- bare β-Si3N4(0001), N atom (in C5H16NSi2; bonded to H and 2 Si, and to Si of the surface; donating an H bond to N) of reacted SiMe3(NHSiMe3) (split into C5H16NSi2 (on N and Si) and CH3 (on Si)), coverage 0.67 per nm²: r²SCAN ΔSCF on r²SCAN+rVV10 geometries (remark: its lab check passed, but had no case like this; the surface is metastable, as it has a lower form; other products may be lower) core-level N 1s binding energy (from the vacuum level of the adsorbate-free surface, calibrated to one measured line) 404.52 eV, core-level N 1s binding-energy shift (relative to the substrate's own line) 1.88 eV, initial-state part of the N 1s shift (relative to the substrate's own line) 1.69 eV, final-state (screening) part of the N 1s shift (relative to the substrate's own line) 0.19 eV
- α-cristobalite SiO2(101) with 4.9 Cl per nm², etch step (*O)SiCl3 + HCl(g) + H2O(g) → *OH + H2O(g) + SiCl4(g) (HCl breaking the last Si-O back bond, with H2O as the proton's relay; once the site has reacted with 2 HCl), 1.63 nm² cell: HSE06-D3(BJ)//r²SCAN+rVV10 calculated gap of the thin slab with its surface states (before the step) 7.47 eV, highest occupied level of the slab (before the step, relative to vacuum) -8.94 eV, lowest unoccupied level of the slab (before the step, relative to vacuum) -1.47 eV, calculated gap of the thin slab with its surface states (after the step, with any gaseous product gone) 7.73 eV, highest occupied level of the slab (after the step, with any gaseous product gone, relative to vacuum) -9.24 eV, lowest unoccupied level of the slab (after the step, with any gaseous product gone, relative to vacuum) -1.51 eV